Simulation summary

We ran PET-OMat-S+D3(BJ) (machine-learned potential) on Y$_{2}$Sc$_{2}$AlGaN$_{6}$ [C2] (remark: doubtful: the cell and its end members may not have kept one structure) and found that its enthalpy of mixing ΔH$_{mix}$ from the Imm2 end members YScAlN$_{3}$ and YScGaN$_{3}$ is -3.099 meV/atom.